DFT results

r2SCAN+rVV10 shifted to the HSE06 gap predicts that MoSe₄Br in P-1 has a calculated E_onset − Eg of 0.30 eV, a direct absorption onset at α = 10 μm⁻¹ of 2.38 eV, a 589 nm absorption coefficient due to k-conserving transitions of 1.1 per μm and a limiting efficiency of a 0.5-micrometre-thick solar cell based on the direct absorption spectrum of 18.2 %.